DFT results

| Formula | Space group | Method | Result |
|---|---|---|---|
| Ca3PtGa3Sn2 | P-62m | DFT (r2SCAN) | unscreened free-electron (Drude) plasma energy 3.46 eV; smallest principal value of unscreened ħω_p 3.12 eV; lowest plasmon energy 13.32 eV; −Re(ε)/Im(ε) at a wavelength of 633 nm 0.02; opaque-surface solar absorptance α_sol 43 %; T_vis of a 10 nm film 19 % |
| TaPtCu | Imm2 | DFT (r2SCAN) | unscreened free-electron (Drude) plasma energy 5.34 eV; smallest principal value of unscreened ħω_p 3.28 eV; lowest plasmon energy 13.98 eV; opaque-surface solar absorptance α_sol 44 %; T_vis of a 10 nm film 25 %; width of the hyperbolic region 0.11 eV |
| ZrGe2 | Cmcm | DFT (r2SCAN) | unscreened free-electron (Drude) plasma energy 3.52 eV; smallest principal value of unscreened ħω_p 2.14 eV; lowest plasmon energy 17.87 eV; opaque-surface solar absorptance α_sol 43 %; T_vis of a 10 nm film 17 %; width of the hyperbolic region 0.00 eV |
| LaMg2 | P6/mmm | DFT (r2SCAN) | unscreened free-electron (Drude) plasma energy 3.79 eV; smallest principal value of unscreened ħω_p 2.94 eV; lowest plasmon energy 11.18 eV; −Re(ε)/Im(ε) at a wavelength of 633 nm 0.72; opaque-surface solar absorptance α_sol 32 %; T_vis of a 10 nm film 28 % |
| TaV4W3 | Pmmm | DFT (r2SCAN) | unscreened free-electron (Drude) plasma energy 6.67 eV; smallest principal value of unscreened ħω_p 5.90 eV; lowest plasmon energy 16.27 eV; opaque-surface solar absorptance α_sol 36 %; T_vis of a 10 nm film 18 %; width of the hyperbolic region 0.00 eV |
| Sc2MnAlC | P4/mmm | DFT (r2SCAN) | unscreened free-electron (Drude) plasma energy 2.95 eV; smallest principal value of unscreened ħω_p 2.40 eV; lowest plasmon energy 14.50 eV; opaque-surface solar absorptance α_sol 51 %; T_vis of a 10 nm film 28 %; width of the hyperbolic region 0.00 eV |
| Sc6CP2S3 | C2/m | DFT (r2SCAN) | unscreened free-electron (Drude) plasma energy 3.96 eV; smallest principal value of unscreened ħω_p 3.53 eV; lowest plasmon energy 1.41 eV; transparency window width above the plasmon energy 0.00 eV; opaque-surface solar absorptance α_sol 61 %; T_vis of a 10 nm film 50 % |
| ZrVRu2 | Fm-3m | DFT (r2SCAN) | unscreened free-electron (Drude) plasma energy 3.59 eV; lowest plasmon energy 10.43 eV; opaque-surface solar absorptance α_sol 40 %; T_vis of a 10 nm film 12 %; mean imaginary dielectric constant ε₂ due to interband transitions at wavelengths of 800 to 2500 nm 40 |